DFT results

LaNiC2 in Amm2 by SG4 -> volume 13.4 Å³ per atom
hexagonal Cu2Hf in No. 191, +0.75% biaxial strain in the (0001) plane by HSE06 (remark: without LO-TO splitting) -> ω_max(Γ) 217 cm-1